| formula | symmetry | system | method | remark | result |
|---|---|---|---|---|---|
| ZrSnPtS6 | P3m1 | - | B3LYP | - | calculated widest band gap in the vicinity of the Fermi level 1.708 eV; calculated highest occupied to lowest unoccupied eigenvalue gap 1.708 eV |
| Mg2HgS3 | Fdd2 | Ga substituting for Hg, 1 in 4 | DFT-PBEsol | - | ΔE_sub 0.06 eV |
| Ca2MgS3 | P-3m1 | P substituting for S (next to 6 Ca), 1 in 12 | DFT-PBEsol | doubtful: the moment doesn't fit the electron count, so bands are partly filled on this k-mesh | net spin magnetic moment per cell 0.888 μB; maximum site-projected spin moment 0.252 μB |
| Ta-Nb-W-Al compound TaNbWAl9 | Fmm2 | - | DFT-PBEsol | - | electronic density of states near the Fermi level (within about 0.4 eV) 0.327 states/eV per atom |
| B1 columbium carbide | - | Fe_{Nb}, 1 in every 27 substituted | HSE12s | - | electronic density of states near the Fermi level (within about 0.4 eV) 0.282 states/eV per atom; spin polarization ratio near the Fermi energy -4.17 %; net spin magnetic moment per cell 4.593 μB; maximum site-projected spin moment 3.893 μB |
| Fe-Pd-Ni compound Fe2Pd3Ni | - | (100)-cut slab, ~12 Å thick ({112} of the parent tetragonal lattice), outermost Fe replaced by Ru | DFT-PBEsol | - | average nearest-neighbor distance 2.568 Å; separation of the outermost nuclei along the surface normal 10.48 Å; nearest-neighbour separation between a substitutional atom and the host film 2.491 Å |
| Ba-La-Co compound BaLa2Co | P-3m1 | (10-10)-oriented surface, 10.5 Å thick layer | DFT-HSE06 | - | WF 2.38 eV |
| Ti-Ta-Ru-Al compound TiTa2Ru5Al2 | P4/mmm | (110)-oriented surface, 8.7 Å thick layer | HISS | - | calculated bandgap 0.00 eV |
| IrCo2NiGa4 | R-3m | (10-10) surface, 3.6 Å film | HSEsol | - | net magnetic moment μ 0.48 μB per atom |
| Hf-Zr-Fe-Cu compound HfZrFe2Cu | Cc | - | DFT-PBEsol | - | electronic density of states near the Fermi level (within about 0.4 eV) 1.089 states/eV per atom; ΔE_mix vs. C2/c Zr2Fe2Cu and C2/c Hf2Fe2Cu 0.735 meV per atom |
| Hg3ZnSTe3 | R3m | Li_{Zn}, 1 in every 4 substituted | optPBE-vdW | doubtful: it includes the strain energy of another functional's geometry | ΔE_sub -0.48 eV |
| rutile magnesium difluoride | - | (101)-oriented surface, 12.8 Å thick layer | DFT-r2SCAN | - | surface energy σ 0.90 J/m^2 |
| scandium niobium germanide (ScNbGe) | P4/nmm | - | AM05 | - | mean atomic volume 18.5 Å^3/atom |
| rubidium potassium rhodium chloride (Rb2KRhCl6) | P-3m1 | neutral H_{i}, 30-atom supercell | HLE16 | - | calculated widest band gap in the vicinity of the Fermi level 0.751 eV; calculated highest occupied to lowest unoccupied eigenvalue gap 0.751 eV |
| Ge3O4 | Pbam | (010) surface, 16.7 Å film | DFT-r2SCAN | - | surface energy σ 0.43 J/m^2 |
| La3CoAl3Sn2 | P31m | - | DFT-HSE06 | - | electronic density of states near the Fermi level (within about 0.4 eV) 0.313 states/eV per atom |
| nickel zinc nitride (Ni6Zn2N) | P4/mmm | Co_{Zn}, 1 in every 8 substituted | MACE-MPA-0 (machine-learned potential) | - | ΔE_sub 1.02 eV |
| niobium cobalt silicide (NbCoSi) | P4/nmm | (001)-oriented surface, 18.5 Å thick layer | vdW-DF-cx | - | WF 3.54 eV |
| CsCaI3 | R-3c | neutral I interstitial, 30-atom cell | DFT-HSE06 | doubtful: the cell, or its vacuum, may be too small for this result | maximum atomic displacement in the host lattice 1.499 Å |
| AgPS | Pnma | (100)-oriented surface, 5.9 Å thick layer | DFT-HSE06 | - | calculated bandgap 0.64 eV |
| indium aluminum arsenide (InAl5As6) | R3 | neutral In_{i}, vs. pure elements, 24 atoms/cell | MS0 | doubtful: it includes the strain energy of another functional's geometry | ΔEf 3.91 eV |
| Co-Ni-Cu compound Co6Ni3Cu | Amm2 | - | DFT-PBEsol | - | lowest optical phonon frequency at Γ (imaginary shown as negative) 151.0 cm^-1 |
| Ti-Nb-Zn compound Ti4Nb4Zn | I4/mmm | (100)-oriented surface, 18.7 Å thick layer | DFT-HSE06 | - | electronic density of states near the Fermi level (within about 0.2 eV) 0.917 states/eV per atom |
| Fr2VOF5 | I4mm | (100) surface, 9.5 Å film | r2SCAN+rVV10 | doubtful: it includes the strain energy of another functional's geometry | surface energy σ 0.21 J/m^2 |